Calculated properties

With r²SCAN, we obtain for Mg₃Mn₂HgS₆ (P3m1, no. 156) (remark: not the ground state) a direction-averaged hole mass mh (harmonic mean) of 0.659 m0 and a maximum local spin moment of 4.434 Bohr magnetons. With LDA, we obtain for TeAsI (P63mc) a direction-averaged hole mass mh (harmonic mean) of 0.555 m0, a polycrystalline shear modulus in the Voigt-Reuss-Hill approximation of 17.75 GPa, a Young's modulus E in the Hill approximation of 44.41 GPa, an elastic tensor component C11 of 68.45 GPa and an elastic tensor component C12 of 22.70 GPa. With BEEF-vdW, we obtain for Cs₄BeSb₂ (R3̄m, no. 166) a direction-averaged hole mass mh (harmonic mean) of 1.427 m0. With AM05, we obtain for Ba₄Hf₃TiO₁₂ (Amm2, no. 38) (remark: doubtful) a direction-averaged hole mass mh (harmonic mean) of 1.273 m0. Calculations on MgCd₂HgTe₄ (Amm2, no. 38) with PBEsol yield a direction-averaged hole mass mh (harmonic mean) of 0.173 m0, a polycrystalline shear modulus in the Voigt-Reuss-Hill approximation of 13.36 GPa, a Young's modulus E in the Hill approximation of 36.06 GPa, an isotropic Poisson ratio (VRH) of 0.350 and a polycrystalline longitudinal elastic wave velocity vl of 3.143 km/s. Calculations on Ra₂MgCaSe₄ (P2/m, no. 10) with r2SCAN+D3(BJ) yield a direction-averaged hole mass mh (harmonic mean) of 0.406 m0. With HSE06, we obtain for Na₂MnGeS₄ (I4̄, no. 82) a direction-averaged hole mass mh (harmonic mean) of 2.019 m0 and a maximum local spin moment of 4.450 Bohr magnetons. Calculations on Ba2Ca2O2SeTe (P3m1) with r²SCAN yield a direction-averaged hole mass mh (harmonic mean) of 0.906 m0. Calculations on Sr₂LaSbO₆ (C2/m, no. 12) with MS2 yield a direction-averaged hole mass mh (harmonic mean) of 1.570 m0. With r²SCAN, we obtain for Au₂ZnGeS₄ (I4̄, no. 82) a direction-averaged hole mass mh (harmonic mean) of 0.194 m0 and a highest Gamma-point phonon wavenumber of the calculated cell of 355.8 cm⁻¹. Calculations on Zn₅S₂Te₃ (R3m, no. 160) with BEEF-vdW yield a direction-averaged hole mass mh (harmonic mean) of 0.228 m0. Calculations on RbAgTe (P6̄m2, no. 187) with vdW-DF3-opt2 (remark: doubtful: the gap is so narrow that the bands may be inverted) yield a direction-averaged hole mass mh (harmonic mean) of 0.230 m0.